adsorbate-free AlN(10-10), ordered monolayer of the thiol C11H22S (R-SH → RS* + H*, R = undec-10-enyl, H* on a surface anion), 4.32 × 10¹⁴ molecules/cm², 2 per cell / optB88-vdW on rev-vdW-DF2 geometries (remark: this kind of calculation missed its lab check; such changes were mostly too negative) / ΔWF upon coating (vacuum-level offset, band bending not included) -0.12 eV